compound  case  method  remark  result
wurtzite Zn0.67Mg0.33O with uncompensated vacancies on 6.25% of the O sites  stress-free, one quasi-random Zn32Mg16O45 cell  DFT (PBEsol)  the same calculation in r2SCAN+rVV10 missed its lab check  ε∞ (E ⊥ c) 4.38; ε∞ (E ∥ c) 4.50
CHC* dissociation into CH* and C* on Mo(110) with 6.2 preadsorbed O atoms per nm²  1.12 nm² surface supercell  harmonic transition-state theory on RPBE//rev-vdW-DF2  -  log10 of the forward rate coefficient in s⁻¹ at 200 °C -1.2; log10 of the forward rate coefficient in s⁻¹ at 300 °C 1.4; log10 of the forward rate coefficient in s⁻¹ at 400 °C 3.1